Calculated properties

At the B2GP-PLYP-D3(BJ)//ωB97X-D3(BJ) level, the reaction AlH$_{2}$(PH$_{3}$)(g) + e⁻ → AlH$_{2}$⁻(g) + PH$_{3}$(g) (remark: not checked against measurements) shows a thermodynamic threshold (T = 0 K) of -0.35 eV.
At the ωB97X-D3(BJ) level, gaseous Hf(NCO)4⁻ (doublet, anion of: tetrakis(isocyanato)hafnium) shows a ZPE of 1.399 eV.
At the r2SCAN+rVV10//rev-vdW-DF2 level, the surface reaction Co(cyclo[C(CHCH$_{3}$)CHCHCHCH])(ads) → Co(ads) + cyclo[C(CHCH$_{3}$)CHCHCHCH](ads) on CoSi$_{2}$(111) (Si termination) (remark: the same calculation in rev-vdW-DF2 missed its lab check; the program warned about an electronic state) shows a forward activation barrier from the adsorbed reactant of 1.33 eV.
According to r2SCAN-D4/SMD//B3LYP-D4, the aqueous cleavage of the Ge-O bond of GeH2(SiH3)-OH (a cluster model of SiGe) by HF2⁻ (3 further explicit waters, etchant at 1 mol/L, associative path) (remark: this method missed its lab check) has a Δ‡G at 25 °C (greatest increase from the reactants or any preceding local minimum) of 46.1 kJ mol⁻¹ and a decadic logarithm of the Eyring–Polanyi rate per bond in s⁻¹ at 25 °C with etchant at 1 mol dm⁻³ of 4.7.
According to LDA, wurtzite AlN with Yb on 8.33% of the cation sites (stress-free, one quasi-random Al44Yb4N48 cell, single domain) (remark: not checked against measurements) has an elastic stiffness C$_{11}$ of 356 GPa, an elastic stiffness C$_{12}$ of 146 GPa, an elastic stiffness C$_{13}$ of 123 GPa, an elastic stiffness C$_{33}$ of 315 GPa and an elastic stiffness C$_{44}$ of 106 GPa.
At the ωB97X-D3(BJ) level, gaseous Ga(OMe)3 (name: trimethoxogallium) shows a distance between the central Ga atom and a coordinating O atom of 1.770 Å and an O–Ga–O interatomic angle of 120 degrees.
According to ωB97M-V//ωB97X-D3(BJ), gaseous InMe2(OtBu) (name: (tert-butoxo)dimethylindium) has an RMS orbital radius of the additional electron in the relaxed negative ion of 2.2 Å.
According to harmonic transition-state theory on r2SCAN+rVV10//rev-vdW-DF2, the reaction BHCl2* → BCl2* + H* on Ir(111) (remark: the same calculation in rev-vdW-DF2 missed its lab check on barriers; the saddle is mainly another motion than the bond's breaking) has a decadic logarithm of the forward rate coefficient in s⁻¹ at 200 °C of 11.4, a decadic logarithm of the forward rate coefficient in s⁻¹ at 300 °C of 11.7, a decadic logarithm of the forward rate coefficient in s⁻¹ at 400 °C of 11.9, a common logarithm of the rate constant of the back reaction in s⁻¹ per site, at 300 °C and unit coverages of 4.2 and a reactive sticking coefficient at 300 °C (log10) of 0.0.
At the r2SCAN + Landauer transport level, W at the (11-21)[1-100] symmetric tilt grain boundary in hcp Ru (substituting for Ru, 1.19 solute atoms per nm²) (remark: this method missed its lab check on pure metals' clean boundaries; may not be converged) shows an added area-specific resistance vs. the undoped boundary of 0.039 fΩ m², a RA of 0.435 fΩ m², a mean probability of electron backscattering at the interface of 40.5 % and a Landauer conductance per unit area of 0.9316 ×10¹⁵ S/m².
At the RPBE level, Zr on Ta's site in Ta (Im-3m) (remark: the same calculation in PBEsol missed its lab check) shows an isotropic elastic dipole (positive for lattice expansion) of 4.6 eV.
According to rev-vdW-DF2, the HfSi(210) surface reaction CHC* → C2* + H* (Si-terminated slab, cell edges b < c < a) has a d$_{TS}$(C-H), breaking bond of 1.87 Å, a magnitude of the imaginary frequency at the transition state in the rigid-slab approximation of 676 cm⁻¹, a Bader charge on the adsorbate in the transition state (net) of -2.09 e and a ZPE difference between transition state and initial state of -0.14 eV.
At the DLPNO-CCSD(T)/CBS//B3LYP-D4 plus ωB97M-V/SMD solvation level, the aqueous cleavage of the Si-N bond of Si(OH)3-NHSiH3 (a cluster model of silicon nitride) by NH3 (3 further explicit waters, etchant at 1 mol/L, an alternative to the lowest path found, associative path) (remark: this method missed its lab check; ωB97M-V's Si-N barriers are far below those from measured etch rates) shows a Δ‡G at 25 °C (greatest increase from the reactants or any preceding local minimum) of 90.0 kJ mol⁻¹.
According to HSE06, a silicon vacancy adjacent to an oxygen vacancy in alpha-quartz SiO$_{2}$ (P3$_{2}$21) (charge -1, spin 1/2, about C1 symmetry, nucleus: Si with 4 O at 1.60 to 1.65 Å, 3.74 Å from the atom with the most spin) (remark: the isotropic part lacks core polarization) has a smallest-magnitude principal value of the ²⁹Si hyperfine tensor of 3.22 MHz, a middle principal silicon-29 HFC value by magnitude of 12.9 MHz and a ²⁹Si HF tensor principal value A$_{ii}$ (largest in magnitude) of 13.3 MHz.
At the r2SCAN level, an O atom (bonded to 2 In and 2 Zn; 3.78 Å from the defect) at an O vacancy holding one H (charge +1; as H on metal; the missing O was bonded to 2 In and 1 Ga; nearest metals Ga at 1.8 Å, In at 2.3 Å, In at 2.4 Å, Ga at 3.3 Å and Zn at 3.4 Å) in underdense amorphous InGaZnO$_{4}$ of density 4.75 g/cm³ (remark: not checked against measurements; a learned potential made the glass; without the cell's charged background, about 0.2 eV higher per unit of positive charge; with the core hole its sign may differ) shows an initial-state O 1s binding energy relative to the average for oxygen in the defect-free film of -0.22 eV and an O 1s binding energy shift in the initial-state approximation, relative to the same atom without the defect of 0.04 eV.
At the r2SCAN on r2SCAN+rVV10 geometries level, an O atom (bonded to H and C, and to Cu of the surface; donating an H bond to O) of intact adsorbed hexafluoroacetylacetone (enol) on bare Cu(111) (coverage 1.14 per nm²) shows a ground-state partial charge on O from Bader analysis of -1.18 e, a final-state partial charge on O from Bader analysis, including the charge of the core hole of -0.80 e and an increase in the adsorbate's Bader electron population with the core hole (an overestimate of the charge transfer) of 0.60.
According to r2SCAN-D4//ωB97X-D3(BJ), the gas-phase dissociative ionization e⁻ + SiBr(NMe2) → SiBr + NMe2⁺ + 2 e⁻ (remark: not checked against measurements; a ground state's spin is unsure; the ion is taken intact, though it has a lower isomer) has a thermodynamic threshold (T = 0 K) of 12.36 eV.